{"formula": "Au3LiO2", "sg": "R-3m, no. 166", "xc": "PBEsol", "formation energy [eV per atom]": -0.5}
{"formula": "Ga2PAs", "sg": "Ima2", "xc": "LDA", "formation energy [eV per atom]": -0.3}
{"formula": "InGa5PSb5", "sg": "Pmm2", "xc": "optB88-vdW", "remark": "doubtful: it includes the strain energy of another functional's geometry", "formation energy [eV per atom]": -0.1}
{"formula": "Ni6PtRu", "sg": "Pmm2, no. 25", "xc": "r2SCAN", "remark": "doubtful: it includes the strain energy of another functional's geometry", "formation energy [eV per atom]": 0.0}